Simulation summary

nitrogen incorporated in place of oxygen in the amorphous InGaZnO4 network (on a threefold-coordinated O site with Ga (1.89, 1.89 Å) and In (2.20 Å) neighbors in the pristine host) was studied in HISS (remark: a learned potential made the glass; not checked against measurements, and a related check on crystals missed; one site in one model), where its transition level ε(1+/1−) measured down from the CBM equals 1.15 eV and its transition level ε(1+/1−) measured from the VBM equals 2.15 eV.